PET-MAD-S 1.6 (machine-learned potential) predicts that F6 Na1 Pd1 Tl2 (space group I4/mmm) has a Hill-averaged shear modulus G_H of 22.21 GPa, an E_VRH of 57.65 GPa, an elastic tensor component C11 of 77.67 GPa, an elastic tensor component C12 of 43.69 GPa, an elastic tensor component C13 of 26.13 GPa and an elastic tensor component C33 of 81.91 GPa. r2SCAN meta-GGA gives Ga1 La1 Rh1 (space group P4/nmm) an electronic DOS in a window of about ±0.2 eV centered on the Fermi energy of 0.750 states/eV per atom. HSE06 hybrid DFT gives stannite-type Cu₂ZnSnS₄ a calculated largest energy gap near the Fermi level of 1.186 eV and a calculated electronic gap between occupied and empty levels of 1.186 eV. HISS gives Al substituting for Mo in Mo2Ga2C (space group P63/mmc) (8.33% Al) an electronic DOS in a window of about ±0.4 eV centered on the Fermi energy of 0.273 states/eV per atom. r2SCAN meta-GGA gives the (10-10) surface of Co2NiGa3 (space group P-3m1) (7.0 Å film) (remark: doubtful) a specific surface energy of 1.7 J/m^2. DFT (PBEsol) gives a substitutional Fe impurity at the Co site (Fe(Co)) (6-fold site) in Al5 Co2 (space group P6₃/mmc) (1 in 8) a substitutional energy of 0.8 eV. BEEF-vdW gives the (110) face of Hf3 Mn2 Pd1 (space group P4/mmm) (9.0 Å film) an electronic DOS in a window of about ±0.2 eV centered on the Fermi energy of 1.028 states/eV per atom and a degree of spin polarisation around E_F of -14.41 %. r2SCAN meta-GGA gives a neutral Zr vacancy (V(Zr)) (site 2 of 5) in Al3 Hf1 Zr12 (space group P4/mmm) (32-atom cell, from the pure elements) an E_f of 2.0 eV. r2SCAN meta-GGA predicts that the (110) face of Mo1 Nb2 V1 (space group Fm3̄m) (4.5 Å film) has an electronic DOS in a window of about ±0.2 eV centered on the Fermi energy of 1.590 states/eV per atom. DFT (PBEsol) predicts that a neutral P vacancy (V(P)) (site 5 of 6) in B2 Ga1 P3 (space group P3m1) (48-atom cell) has an electronic DOS in a window of about ±0.4 eV centered on the Fermi energy of 0.079 states/eV per atom. DFT (PBEsol) predicts that a (101)-oriented film of Bi2 Si1 Ti4 (about 9 Å thick (on the ordered crystal's own axes), with Hf for the outermost Ti) has a calculated energy band gap of 0.0 eV. r2SCAN meta-GGA gives the (100) face of In6 La5 Sr1 (space group Immm) (8.3 Å film) an electronic DOS in a window of about ±0.2 eV centered on the Fermi energy of 0.952 states/eV per atom. DFT (PBEsol) predicts that the (10-10) surface of RhCo (space group P-3m1) (9.0 Å film) has a mean NN distance of 2.467 Å, a slab thickness d between the centres of the outermost atoms of 8.201 Å and a minimum nearest-neighbour distance of 2.383 Å. rVV10 gives a substitutional Sb impurity at the Te site (Sb(Te)) (site 1 of 4) in Hf1 Se2 Te2 Ti1 (space group P3m1) (1 in 12) a substitutional energy of 1.2 eV. DFT (PBEsol) predicts that a (112̄0)-oriented film of As1 Au1 Ca1 (about 11 Å thick (on the ordered crystal's own axes), with Sb for the outermost As) has a work function of 3.9 eV. DFT (PBEsol) predicts that the (010) face of Ag2 Au3 Cu1 In2 (space group Cm) (4.5 Å film) has a work function of 4.7 eV.